sinoite (Si₂N₂O), aluminum–vacancy defect pair (Al_Si–Va_N), in its lowest form at each charge; HSE (remark: the pair may not be bound; not checked against measurements); relaxation volume of the defect with charge -2, electron chemical potential at the VBM: 10.2 Å³; relaxation volume for q = -2, EF at the CBM: -8.3 Å³; dE_f/dε_∥ ((001) biaxial strain, tension positive, charge state -2, EF = E_VBM): -297 meV/%; dE_f/dε (uniaxial stress ∥ [100], tensile ε > 0, q = -2, EF = E_VBM): -119 meV/%
amorphous GaZnO_x (Ga/Zn = 2/1), Ga atom (bonded to 5 O at 1.88 to 1.96 Å), defect-free, quenched sample 8; LAK on r2SCAN geometries (remark: such values missed their lab check; a learned potential made the glass); nuclear quadrupole coupling constant C_Q of ⁷¹Ga: -16.3 MHz
reaction Ti(N(CH3)2)2Cl2* → Ti(N(CH3)2)2Cl* + Cl* on Al-terminated Al3Ti(110) precovered with 8.6 C per nm², 1.4 nm² cell; harmonic transition-state theory on rev-vdW-DF2 (remark: this method missed its lab check on clean surfaces' barriers; the layer has a lower arrangement that the search missed; the barrier may be too high, as the path starts above the reactants' lowest state; the surface itself rearranges; counts from the reactant's rearranged layer; may include a further rebuilding of the surface; the barrier may be too low, as DFT didn't follow the whole path); common logarithm of the reaction probability per surface collision from the gas phase at 300 °C, layer blocking not included: 0.0
4H-SiC(000-1), with one H on each top C atom, after adsorbing 2.0 O per nm², removal of one surface atom as Si(g), 0.98 nm² cell; HSE06//r2SCAN+rVV10 (remark: not checked against measurements; a rebuilt layer, which a real surface needn't reach; an upper bound; on the hexagonally stacked one of this polytype's two terraces); energy cost of removal at the easiest site found, with any ligands abstracted from the surface: 9.16 eV
monoclinic Ga₂O₃, zinc–vacancy defect pair (Zn_Ga–Va_O), in its lowest form at each charge; r²SCAN (remark: its two charges lie on unlike sites or axes; not checked against measurements); E(-1/+1) - E_VBM: 2.23 eV; d(ET − EV)/dp, +1/-1 level: -13 meV/GPa; d[EC − ε(+1/-1)]/dP: 58 meV/GPa
beta-Si₃N₄, boron–hafnium defect pair (B_Si–Hf_Si), charge 0, spin 1/2, about Cs symmetry, nucleus: Si with 4 N at 1.69 to 1.76 Å, 1.76 Å from the atom with the most spin; r2SCAN on HSE06 geometries; net unpaired spin inside the atomic Voronoi polyhedron: 0.004 electrons
amorphous InGaZnO4, In atom (bonded to 6 O; 3.69 Å from the defect) at an O vacancy with one H 2.6 Å away (charge -1; as H on metal; the missing O was bonded to 1 In, 1 Ga and 1 Zn; the metals nearest to the vacant site are In at 1.5 Å, Ga at 1.6 Å, Ga at 2.6 Å, Ga at 3.5 Å and Ga at 3.6 Å); r²SCAN (remark: such values missed their lab check, which had only other elements; a learned potential made the glass; the structure isn't a minimum in HSE06; metals trap two of the electrons, and in HSE06 such forms are almost never as stable as charge +1); C_Q(¹¹⁵In): -107 MHz; quadrupole asymmetry parameter η: 0.35
amorphous InZnO_x (In/Zn = 1/5), O atom (bonded to 4 Zn; 3.80 Å from the defect) at interstitial H (charge +1; as a hydroxyl; nearest metals Zn at 2.4 Å, Zn at 2.4 Å, Zn at 2.5 Å, In at 2.7 Å and Zn at 2.7 Å); r²SCAN (remark: such values missed their lab check; a learned potential made the glass; the sign means little, as η is near 1); C_Q(¹⁷O): -1.22 MHz; quadrupole asymmetry parameter η: 0.99
amorphous InGaO_x (In/Ga = 1/1), O atom (bonded to 3 In and 1 Ga; 2.65 Å from the defect) at an O vacancy with one H 3.2 Å away (charge -1; as H on metal; the missing O was bonded to 3 In and 1 Ga; the metals nearest to the vacant site are Ga at 1.7 Å, In at 1.8 Å, In at 2.5 Å, Ga at 3.6 Å and Ga at 3.7 Å); LAK on r2SCAN geometries (remark: such values missed their lab check; a learned potential made the glass; metals trap two of the electrons, and in HSE06 such forms are almost never as stable as charge +1); C_Q(¹⁷O): -1.83 MHz
isolated Cl_ad on θ-TaN(0001) (clean, Ta termination); RPBE (remark: the same calculation in r2SCAN+rVV10 missed its lab check on barriers); Ea for hopping along the fast-diffusion direction: 0.342 eV
a Si dangling bond (backed by two O and one Si) near the interface of SiO2 on Si(001) (model 2), 0.9 Å into the amorphous SiO2 from interface 1, total charge 0, reaction: Si-Cl + H2O → Si-OH + HCl; r²SCAN (remark: one path at one site in one model; not checked against measurements); Ea,fwd: 1.43 eV; barrier height for the reverse reaction: 1.65 eV; energy change of the reaction (products minus reactants): -0.22 eV
monoclinic ZrO₂ (P2₁/c, monoclinic), fluorine–niobium defect pair (F_O–Nb_Zr), in its lowest form at each charge; r²SCAN (remark: the supercell may bias an open shell's anisotropy; not checked against measurements); minimum principal component of the elastic dipole tensor for q = 0 (positive = expansive): -1.6 eV; second-largest principal component of the elastic dipole tensor for charge state 0 (positive if the defect expands the lattice): 0.6 eV; elastic dipole tensor, max. principal value (q = 0, > 0 for expansion): 3.8 eV
isolated Pt atom on a MoS₂ monolayer under 1.5% in-plane biaxial tensile strain; rev-vdW-DF2 (remark: the same calculation in r2SCAN+rVV10 missed its lab check on metal adatoms); Ead, free-atom reference (negative for exothermic adsorption): -3.188 eV
the reaction CHCC* → CH* + C2* on Si/Ti-terminated Ti5Si3(0001); r2SCAN+rVV10//rev-vdW-DF2 (remark: not checked against measurements; run without spin, with rev-vdW-DF2's change with spin added; the program warned about an electronic state; an adsorbed atom has sunk below the surface); ΔEr (each adsorbed species calculated separately): -1.66 eV
aqueous cleavage of the Ga-O bond of Ga(OH)2(H2O)-OZn(OH)(H2O)2 (a cluster model of an oxide of In, Ga, Zn or Sn, such as IGZO or ITO) by OH⁻, 3 further explicit waters, etchant at 1 mol/L, hydrolysis; PBE0-D3(BJ)/SMD//B3LYP-D4 (remark: this method missed its lab check; the metal has fewer neighbors than in many solids, so may react far more easily than its film; the metal may hold too few waters; ωB97M-V's barriers on metals are below measured ones; forms with a further bridge, which can be much lower, were left out); Gibbs free energy barrier at 25 °C (largest rise from the reactants or any preceding minimum): 30.4 kJ/mol; log₁₀(k_TST/s⁻¹) per bond (25 °C, [etchant] = 1 M): 7.5
hydroxylated α-cristobalite SiO₂(101) (single silanols, 4.9 OH/nm²), reaction O-Hf(OiPr)3* → O-Hf(OH)(OiPr)2* + MeCH=CH2 (alkene elimination; following O-H* + Hf(OiPr)4 → O-Hf(OiPr)3* + iPrOH; the grafted Hf is bonded to one O and one OH of the surface), 1.63 nm² cell; transition-state theory on HSE06-D3(BJ)//r2SCAN+rVV10 with a ωB97M-V cluster correction (remark: not checked against measurements); barrier-crossing rate constant at 100 °C expressed as log10(k/s⁻¹): -10.4; barrier-crossing rate constant at 200 °C expressed as log10(k/s⁻¹): -5.6; barrier-crossing rate constant at 300 °C expressed as log10(k/s⁻¹): -2.4; barrier-crossing rate constant at 400 °C expressed as log10(k/s⁻¹): -0.1